compound & space group & case & functional & result \\
\hline
Cd3ZnSe4 (cadmium zinc selenide) & Cm & (010) surface, 8.4 Å film & HSE06@PBE & electron affinity 3.9 eV \\
B27 iron monoboride (010) & - & 7.4 Å film & PBEsol & density of states within about 0.2 eV of the Fermi level 0.906 states/eV per atom; spin polarisation near the Fermi level -60.07 %; largest spin moment on one atom 1.640 μB \\